DFT results

crystal & space group & theory & volume [Å3/atom] \\
\hline
B2AsSb & #160 & HSE06 & 15.7 \\